V<sub>2</sub>SiO<sub>7</sub> (P6<sub>3</sub>/m) by DFT-r2SCAN -> formation energy from the elements -2.6 eV/atom